DFT results

We ran r2SCAN+SOC on the YbCuAs2 (100) surface (space group P4/nmm) (7.8-Å-thick slab) (remark: doubtful: it includes the strain energy of another functional's geometry) and found that its surface energy σ is 1.0 J m⁻².